Computed values

We ran DD-PBE0 on HSE06 geometries on O on P's site next to a vacancy of Ga in zinc-blende GaP (F-43m) (charge 0, spin 1, about C3v symmetry, nucleus: P with 3 Ga at 2.34 to 2.36 Å, with the most spin, mean of 3 alike) and found that its atomic spin population (Voronoi partitioning) is 0.428 electrons. We ran r²SCAN on HSE06 geometries on Al on Si's site next to P on Si's site in HfSiO4 (I41/amd) (charge +1, spin 1/2, about Cs symmetry, nucleus: Si with 4 O at 1.63 Å, 3.31 Å from the atom with the most spin) and found that its atomic spin population (Voronoi partitioning) is -0.001 electrons. When the (Sc_Hf–Sc_Hf) defect complex in baddeleyite-type HfO2 (charge -1, spin 1/2, about C1 symmetry, nucleus: Sc with 7 O at 2.06 to 2.26 Å, part of the defect, 2.14 Å from the atom with the most spin) is calculated with PBEsol on HSE06 geometries (remark: this charge is never the stable one), the atomic spin population (Voronoi partitioning) is -0.011 electrons. When an Ir_Zr center in m-ZrO2 (charge +1, spin 1, about C1 symmetry, nucleus: Ir with 6 O at 1.85 to 2.05 Å, part of the defect and with the most spin) is calculated with DD-PBE0 on HSE06 geometries (remark: the ground state is unsure), the atomic spin population (Voronoi partitioning) is 1.242 electrons. When La on Zr's site next to La on Zr's site in ZrSiO4 (I41/amd) (charge -1, spin 1/2, about Cs symmetry, nucleus: Si with 4 O at 1.60 to 1.62 Å, 1.62 Å from the atom with the most spin) is calculated with HSE06, the atomic spin population (Voronoi partitioning) is -0.015 electrons, the atomic s spin population ρ_s (PAW sphere) is -0.003 electrons, the spin-up minus spin-down p occupation in the atom's PAW sphere is -0.008 electrons and the d contribution to the site's PAW-sphere spin magnetisation is -0.004 electrons. When the (S_Si–Te_Si) defect complex in Si (charge +1, spin 1/2, about Cs symmetry, nucleus: Si with 4 Si at 2.35 to 2.37 Å, 3.75 Å from the atom with the most spin, mean of 2 alike) is calculated with DD-PBE0 on HSE06 geometries (remark: probably depends on the cell's size; sensitive to the k-mesh), the atomic spin population (Voronoi partitioning) is 0.013 electrons. When an Ag_Al center in alpha-Al2O3 (charge 0, spin 1, about C3 symmetry, nucleus: Al with 6 O at 1.82 to 1.99 Å, 3.25 Å from the atom with the most spin, mean of 3 alike) is calculated with PBEsol on HSE06 geometries, the atomic spin population (Voronoi partitioning) is 0.001 electrons. When the (Ge_Si–Mg_Si) defect complex in β-Si3N4 (charge -1, spin 1/2, about Cs symmetry, nucleus: Si with 4 N at 1.72 to 1.73 Å, 1.73 Å from the atom with the most spin) is calculated with HSE06, the atomic spin population (Voronoi partitioning) is 0.005 electrons, the atomic s spin population ρ_s (PAW sphere) is -0.003 electrons, the spin-up minus spin-down p occupation in the atom's PAW sphere is -0.007 electrons and the d contribution to the site's PAW-sphere spin magnetisation is 0.008 electrons. We ran r²SCAN on HSE06 geometries on a Nb_Si center in 4H-SiC (No. 186) (4H polytype, charge 0, spin 1/2, on the quasi-cubic site of Si, about C1 symmetry, nucleus: C with 3 Si at 1.86 to 1.87 Å and 1 Nb at 2.12 Å, 2.12 Å from the atom with the most spin) (remark: not fully relaxed) and found that its atomic spin population (Voronoi partitioning) is 0.029 electrons. When the (C_O–Sn_In) defect complex in bixbyite In2O3 (charge 0, spin 1/2, on the In site with 6 O at a mean 2.18 Å, about C1 symmetry, nucleus: Sn with 5 O at 2.09 to 2.16 Å and 1 C at 2.12 Å, part of the defect, 2.12 Å from the atom with the most spin) is calculated with HSE06, the atomic spin population (Voronoi partitioning) is -0.001 electrons, the atomic s spin population ρ_s (PAW sphere) is -0.011 electrons, the spin-up minus spin-down p occupation in the atom's PAW sphere is -0.004 electrons, the d contribution to the site's PAW-sphere spin magnetisation is 0.005 electrons and the f-electron spin density integrated over the atomic PAW sphere is 0.004 electrons. We ran r²SCAN on HSE06 geometries on vanadium at the magnesium position in MgO (charge +1, spin 1, about D4h symmetry, nucleus: V with 6 O at 2.02 to 2.08 Å, part of the defect and with the most spin) and found that its atomic spin population (Voronoi partitioning) is 1.833 electrons. When a Cd_C center in C (No. 227) (charge -1, spin 1/2, about C3v symmetry, nucleus: Cd with 12 C at 1.90 to 2.60 Å, part of the defect, 1.94 Å from the atom with the most spin) is calculated with HSE06, the atomic spin population (Voronoi partitioning) is 0.118 electrons, the atomic s spin population ρ_s (PAW sphere) is -0.009 electrons, the spin-up minus spin-down p occupation in the atom's PAW sphere is 0.123 electrons, the d contribution to the site's PAW-sphere spin magnetisation is 0.076 electrons and the f-electron spin density integrated over the atomic PAW sphere is 0.009 electrons. When a Co_La center in hexagonal La2O3 (No. 164) (charge 0, spin 2, about Cs symmetry, nucleus: La with 7 O at 2.37 to 2.83 Å, 3.95 Å from the atom with the most spin, mean of 2 alike) is calculated with HSE06, the atomic spin population (Voronoi partitioning) is 0.004 electrons, the spin-up minus spin-down p occupation in the atom's PAW sphere is 0.001 electrons, the d contribution to the site's PAW-sphere spin magnetisation is 0.002 electrons and the f-electron spin density integrated over the atomic PAW sphere is 0.001 electrons. We ran DD-PBE0 on HSE06 geometries on Ge on Al's site next to a vacancy of N in wurtzite AlN (P63mc) (charge -1, spin 1/2, about Cs symmetry, nucleus: Al with 4 N at 1.89 to 1.90 Å, 3.27 Å from the atom with the most spin, mean of 2 alike) (remark: this charge is never the stable one) and found that its atomic spin population (Voronoi partitioning) is 0.006 electrons. We ran PBEsol on HSE06 geometries on vanadium at an interstitial site in Ge (at the measured lattice, charge +2, spin 3/2, about Td symmetry, nucleus: Ge with 4 Ge at 2.45 to 2.52 Å and 1 V at 2.86 Å, 2.86 Å from the atom with the most spin, mean of 6 alike) and found that its atomic spin population (Voronoi partitioning) is 0.060 electrons. We ran HSE06 on the (Ta_Hf–Y_Zr) defect complex in HfZrO4 (No. 7) (polar orthorhombic phase, Hf and Zr in alternate (001) planes, charge -1, spin 1/2, about C1 symmetry, nucleus: Y with 7 O at 2.19 to 2.37 Å, part of the defect, 3.71 Å from the atom with the most spin) and found that its atomic spin population (Voronoi partitioning) is 0.000 electrons and its d contribution to the site's PAW-sphere spin magnetisation is 0.001 electrons. We ran HSE06 on Hf on Si's site next to Hf on Si's site in α-quartz SiO2 (P3221) (charge +1, spin 1/2, about C1 symmetry, nucleus: Hf with 4 O at 1.90 to 2.08 Å, part of the defect, 2.08 Å from the atom with the most spin) and found that its atomic spin population (Voronoi partitioning) is -0.003 electrons, its atomic s spin population ρ_s (PAW sphere) is -0.001 electrons, its spin-up minus spin-down p occupation in the atom's PAW sphere is 0.001 electrons and its d contribution to the site's PAW-sphere spin magnetisation is -0.009 electrons. When Co on Si's site in zinc-blende SiGe (F-43m) (an ordered alloy, charge -1, spin 1, about Cs symmetry, nucleus: Ge with 3 Si at 2.39 to 2.41 Å and 1 Co at 2.41 Å, 2.41 Å from the atom with the most spin) is calculated with PBEsol on HSE06 geometries, the atomic spin population (Voronoi partitioning) is -0.013 electrons. We ran HSE06 on the (P_In–Si_In) defect complex in InP (charge +2, spin 1/2, about Cs symmetry, nucleus: P with 1 Si at 2.28 Å and 2 In at 2.62 Å, with the most spin) and found that its atomic spin population (Voronoi partitioning) is 0.382 electrons, its atomic s spin population ρ_s (PAW sphere) is 0.038 electrons, its spin-up minus spin-down p occupation in the atom's PAW sphere is 0.190 electrons and its d contribution to the site's PAW-sphere spin magnetisation is 0.002 electrons. We ran DD-PBE0 on HSE06 geometries on the (Si_Y–V_Y) defect complex in bixbyite Y2O3 (charge -1, spin 1/2, on the Y site with 6 O at a mean 2.28 Å and the Y site with 6 O at a mean 2.28 Å, about C1 symmetry, nucleus: Y with 6 O at 2.19 to 2.53 Å, 2.19 Å from the atom with the most spin) (remark: this charge is never the stable one) and found that its atomic spin population (Voronoi partitioning) is -0.012 electrons. We ran r²SCAN on HSE06 geometries on the (Al_Sn–Ga_Sn) defect complex in tetragonal rutile SnO2 (charge -1, spin 1/2, about Cs symmetry, nucleus: Sn with 6 O at 2.06 to 2.09 Å, 4.75 Å from the atom with the most spin) and found that its atomic spin population (Voronoi partitioning) is -0.001 electrons. When the (Al_Ti–F_O) defect complex in tetragonal SrTiO3 (charge +1, spin 1/2, on the O site with 4 Sr and 2 Ti at a mean 2.49 Å, about C1 symmetry, nucleus: F with 1 Al at 2.00 Å, 1 Ti at 2.20 Å and 2 Sr at 2.64 to 2.72 Å, part of the defect, 2.64 Å from the atom with the most spin) is calculated with PBEsol on HSE06 geometries (remark: some of the distortion may be the host's own), the atomic spin population (Voronoi partitioning) is -0.002 electrons. When a Zn-for-B substitution in c-boron nitride (charge 0, spin 1/2, about C3v symmetry, nucleus: B with 4 N at 1.50 to 1.58 Å, 3.19 Å from the atom with the most spin, mean of 6 alike) is calculated with r²SCAN on HSE06 geometries, the atomic spin population (Voronoi partitioning) is -0.001 electrons.